First-principles data

ilmenite-type MgSnO3 in R-3, Al on Sn's site / r2SCAN with HSE06 band edges (remark: further charges may be stable) / unpaired-spin count for q = +1 2 / unpaired-spin count for q = 0 1 / unpaired-spin count for q = -1 0.00